DFT results

Ca6PdIn5 [Immm] by DFT (r2SCAN) → second-order elastic constant C11 79.7 GPa, second-order elastic constant C12 34.0 GPa, second-order elastic constant C13 8.3 GPa, second-order elastic constant C22 53.3 GPa, second-order elastic constant C23 34.4 GPa, second-order elastic constant C33 81.1 GPa
ScCuNa2F7 [Pnma, #62] by DFT (r2SCAN) → m_e* (DOS) 15 m_e, N_c at room temperature 1.4e+21 cm⁻³, ΔE to next CB (same spin) 0.00 eV, effective mass (holes) 23 m_e, density-of-states mass m_d* for holes 14 m_e, effective density of states in the valence band at room temperature 1.3e+21 cm⁻³
titanium(IV) fluoride (TiF4) [P21/c, #14] by r2SCAN+rVV10 → B_0 28 GPa
Sn2Pt2Mg3 [P63/mmc, #194] by DFT (r2SCAN) → reflectance trough wavelength 610 nm, reflectance at the local minimum of the reflection spectrum 57 %
SrAu2Bi [Fm-3m] by r2SCAN+rVV10 → reflectance trough wavelength 510 nm, reflectance at the local minimum of the reflection spectrum 48 %
H3OAsF6 [P-1, #2] by r2SCAN+rVV10 → B/G 1.40, P-wave velocity V_P 3.46 km s⁻¹, transverse wave speed c_T 2.10 km s⁻¹, average acoustic velocity 2.32 km s⁻¹, Debye temperature θ_D 324 K, theoretical minimum κ_L 0.94 W/m-K
GaV3C [Cmcm, #63] by DFT (r2SCAN) (remark: metallic, and in good metals electrons carry most of the heat) → electronic thermal conductivity from the Wiedemann–Franz law at room temperature 10 W/m-K, B/G 2.10, P-wave velocity V_P 7.01 km s⁻¹, transverse wave speed c_T 3.78 km s⁻¹, average acoustic velocity 4.22 km s⁻¹, Debye temperature θ_D 549 K, theoretical minimum κ_L 1.5 W/m-K
Mg2CrPd8 [C2/m] by DFT (r2SCAN) → Cr-3d N(E_F) per eV per Cr atom 1.53, Pd-4d N(E_F) per eV per Pd atom 0.66
SnNbS2 [P-6m2] by DFT (r2SCAN) → free-carrier plasma energy without interband screening 3.89 eV, lowest principal unscreened plasma frequency 1.95 eV, lowest plasmon frequency 19.65 eV, solar absorptance at zero transmittance 52 %, T_lum (film thickness 10 nm) 32 %, width of the photon-energy range with hyperbolic dispersion 0.22 eV
BiCoY4 [P21/c, #14] by DFT (r2SCAN) → total spin moment (SOC included) 1.86 μB per formula unit
Ga3Sc [P63/mmc, #194] by DFT (r2SCAN) → real part of the relative permittivity at 633 nm 2.5, imaginary part of the dielectric constant at a wavelength of 633 nm 37
VMnBiO5 [P-1, #2] by r2SCAN+U → VB1–VB2 splitting in the spin channel of the VBM 0.03 eV